Calculated properties

[HSE06] CsSn2Cl5 in I4/mcm: high-frequency dielectric constant = 3.70, RI = 1.92, birefringence = 0.228, R (below Eg) = 0.100, αel = 27.2 Å³ per formula unit
[r²SCAN and r²SCAN+rVV10] CsPt2Se3 in R-3m: high-frequency dielectric constant = 8.37, phonon contribution to the static permittivity = 1.80, RI = 2.89, birefringence = 1.139, R (below Eg) = 0.237, αel = 28.4 Å³ per formula unit